Calculated properties

Formula; Symmetry; Case; Functional; Remark; Result
TiB2; P6/mmm; AlB2-type structure, in shear on (10-10) along [-12-10], other stresses relaxed; r²SCAN; -; lowest Christoffel eigenvalue ρv² over all propagation directions at 28% shear strain 29.8 GPa
FeAl; Pm-3m, cubic; tensile axis ∥ [110], all other σij = 0; r²SCAN; "a lower, probably false magnetic state was set aside; run without spin, though a magnetic state lies lower at the highest stress; past the first instability in r2SCAN"; "smallest Christoffel matrix eigenvalue ρv² over all directions at 7.5% tensile strain 47.5 GPa; smallest Christoffel matrix eigenvalue ρv² over all directions at 10% tensile strain 39.8 GPa; smallest Christoffel matrix eigenvalue ρv² over all directions at 15% tensile strain 26.2 GPa; smallest Christoffel matrix eigenvalue ρv² over all directions at 22.5% tensile strain 10.6 GPa"
CoAl; Pm-3m; in uniaxial strain normal to (100), lateral lattice held; r²SCAN; "run without spin, though a magnetic state lies lower at the highest stress; past the first instability in r2SCAN"; "smallest Christoffel matrix eigenvalue ρv² over all directions at 30% tensile strain 18.9 GPa; smallest Christoffel matrix eigenvalue ρv² over all directions at 45% tensile strain 13.8 GPa"
Ru; P63/mmc, hexagonal; tensile axis ∥ [2-1-13], all other σij = 0; r²SCAN; past the first instability in r2SCAN; "smallest Christoffel matrix eigenvalue ρv² over all directions at 7.5% tensile strain 84.8 GPa; smallest Christoffel matrix eigenvalue ρv² over all directions at 10% tensile strain 22.2 GPa"
Co; P63/mmc, hexagonal; under (11-22)[11-2-3] shear, all other stress components relaxed; GGA-PBEsol; -; lowest Christoffel eigenvalue ρv² over all propagation directions at 10.5% shear strain 20.0 GPa
LiTaO3; R3c, rhombohedral; LiNbO3 structure, (11-20) biaxial tension, equal in-plane strains, zero out-of-plane normal stress; r²SCAN; -; "ρv² of the softest acoustic branch as q → 0 (ε_biaxial = 4%) 46.0 GPa; ρv² of the softest acoustic branch as q → 0 (ε_biaxial = 6%) 9.0 GPa"
Al3Sc; Pm-3m, cubic; L1_2 structure, uniaxial strain normal to (100), lateral lattice fixed; r²SCAN; past the first instability in r2SCAN; "smallest Christoffel matrix eigenvalue ρv² over all directions at 15% tensile strain -1.9 GPa; smallest Christoffel matrix eigenvalue ρv² over all directions at 24% tensile strain 5.1 GPa"
SrF2; Fm-3m, cubic; cubic fluorite phase, [100] tensile loading, zero lateral and shear stresses; r²SCAN; -; "smallest Christoffel matrix eigenvalue ρv² over all directions at 10% tensile strain 22.4 GPa; smallest Christoffel matrix eigenvalue ρv² over all directions at 15% tensile strain 14.1 GPa"
InAs; F-43m, cubic; strained along the (110) plane normal, no lateral cell relaxation; r²SCAN; -; smallest Christoffel matrix eigenvalue ρv² over all directions at 21% tensile strain 7.2 GPa